First-principles data

- the reaction MoO(OH)Cl2* → MoO2Cl2* + H* on Mo/Si-terminated tetragonal MoSi2(110): rev-vdW-DF2 transition-state O–H bond length for the bond being broken 1.47 Å, ν‡ (magnitude of the imaginary frequency, fixed slab) 1054 cm-1, net Bader charge of the adsorbate at the transition state -1.42 e, zero-point energy contribution to the forward activation barrier -0.19 eV
- dissociation of adsorbed H₂O into adsorbed OH and H on Cl-precovered Rh(211) (5.6 Cl atoms per nm²), lateral cell area: 1.07 nm²: rev-vdW-DF2 transition-state O–H bond length for the bond being broken 1.60 Å, ν‡ (magnitude of the imaginary frequency, fixed slab) 667 cm-1, net Bader charge of the adsorbate at the transition state -0.26 e, zero-point energy contribution to the forward activation barrier -0.22 eV
- the reaction CH3CH2OH* → CH3CH2O* + H* on Mo(110) precovered with 2.3 (EtCp) per nm², 1.75 nm² cell: rev-vdW-DF2 transition-state O–H bond length for the bond being broken 1.23 Å, ν‡ (magnitude of the imaginary frequency, fixed slab) 1242 cm-1, net Bader charge of the adsorbate at the transition state -0.40 e, zero-point energy contribution to the forward activation barrier -0.16 eV